DFT results

Formula & Symmetry & Case & measured & Method & Remark & Result \\
\hline
GaAlCl4 & P21/c & (001) surface, 9.4 Å film & - & PBEsol & - & E$_{vac}$ − E$_{VBM}$ 7.04 eV \\
Cs$_{2}$InBr$_{5}$ & I4mm & - & - & PBEsol & - & orientationally averaged effective hole mass (harmonic average) 1.512 mₑ; Hill shear modulus 3.51 GPa; E$_{Hill}$ 9.42 GPa; c$_{11}$ 13.86 GPa; c$_{12}$ 7.00 GPa; c$_{13}$ 8.66 GPa \\
rocksalt yttrium monosulfide (001) surface & Fm-3m & 16.4 Å thick film & bulk YS (Fm-3m): band gap = 0 eV (a metal, no gap) & HSE06 & - & calculated bandgap 0.00 eV \\
CN & Pnnm & Co$_\text{C}$, 1 in every 16 substituted & - & HSE06 & - & calculated largest spacing between adjacent energy levels near the Fermi level 2.146 eV; calculated ε(lowest unoccupied) − ε(highest occupied) 2.146 eV; total spin moment m$_{s}$ of the cell 1 μ_B; largest local magnetic moment (spin contribution) 0.654 μ_B \\
Cd7ZnSeTe7 & R3m & neutral Te vacancy (site 6 of 7), 48-atom cell & - & HSEsol & - & calculated largest spacing between adjacent energy levels near the Fermi level 1.408 eV; calculated ε(lowest unoccupied) − ε(highest occupied) 1.408 eV \\
Sr$_{2}$Sn$_{2}$ZnCdSb$_{4}$ & Cm & - & - & PBEsol & - & DOS within ~0.4 eV of E$_{F}$ 0.196 states/eV per atom; excess enthalpy over a mechanical mixture of Cmc21 SrSnZnSb$_{2}$ and Cmc21 SrSnCdSb$_{2}$ 3.097 meV/atom \\
Hf2NiZnN & P4/nmm & - & - & PBEsol & - & DOS within ~0.2 eV of E$_{F}$ 0.416 states/eV per atom \\
IrIn$_{2}$BiO$_{8}$ (010) surface & Cmmm & 6.9 Å thick film & - & MACE-MPA-0 (machine-learned potential) & not the ground state & surface energy per unit area 0.32 J m-2 \\